RPBE//rev-vdW-DF2 run on Al/Cu-terminated θ-CuAl2(101) slab with adsorbed CO, in-plane cell area 1.41 nm² (remark: not checked against measurements; at best metastable in rev-vdW-DF2; a forced packing, past saturation) finished: average chemisorption or physisorption energy per adsorbate at 15.6 per nm², negative if bound = 0.12 eV
RPBE//rev-vdW-DF2 run on CH2CHCHCH2* on Ir(100), in-plane cell area 1.19 nm² finished: average chemisorption or physisorption energy per adsorbate at 0.8 per nm², negative if bound = -1.73 eV, average chemisorption or physisorption energy per adsorbate at 1.7 per nm², negative if bound = -1.69 eV, average chemisorption or physisorption energy per adsorbate at 2.5 per nm², negative if bound = -1.46 eV, average chemisorption or physisorption energy per adsorbate at 3.4 per nm², negative if bound = -1.31 eV
optB88-vdW//rev-vdW-DF2 run on CH2CHCHCH2* on Rh(100), in-plane cell area 1.16 nm² finished: average chemisorption or physisorption energy per adsorbate at 0.9 per nm², negative if bound = -2.64 eV, average chemisorption or physisorption energy per adsorbate at 1.7 per nm², negative if bound = -2.61 eV, average chemisorption or physisorption energy per adsorbate at 2.6 per nm², negative if bound = -2.53 eV, average chemisorption or physisorption energy per adsorbate at 3.4 per nm², negative if bound = -2.43 eV